DFT results

Compound & Symmetry & Case & Method & Remark & Result \\
\hline
Cs$_{4}$RhO$_{4}$ & No. 87 & - & MACE-MPA-0 (machine-learned potential) & not the ground state & volume 25.7 Å³/atom \\
Pb$_{5}$Sn$_{3}$S$_{8}$ & No. 25 & - & SCAN+rVV10 & doubtful: it includes the strain energy of another functional's geometry & formation energy -0.54 eV/atom \\
RaRhF$_{6}$ & No. 166 & (11$\bar{2}$0) surface, 7.6 Å film & HSE06 hybrid DFT & - & ionization energy 8.71 eV \\
Ti2CoGa3 & P63/mmc & (10-10) surface, 13.0 Å film & r2SCAN meta-GGA & - & density of states within about 0.2 eV of the Fermi level 0.519 states/eV per atom; spin polarisation near the Fermi level 6.48 %; largest spin moment on one atom 1.083 μB \\
Zr$_{4}$NbZn$_{5}$ & No. 123 & (110) surface, 9.5 Å film & HSE06 hybrid DFT & - & density of states within about 0.2 eV of the Fermi level 0.574 states/eV per atom \\
Hf$_{2}$ZrSiC$_{4}$ & No. 156 & - & HSE06 hybrid DFT & - & calculated band gap 1.77 eV \\
B$_{5}$P$_{2}$AsSb$_{2}$ & No. 5 & Bi$_\text{Sb}$ center, 1 in 8 & SevenNet-l3i5 (machine-learned potential) & - & substitution energy 1.13 eV \\
SnPbCd2Br4I4 & P-1 & - & r2SCAN+rVV10+SOC & - & hole mass (harmonic mean over directions) 1.133 m_e \\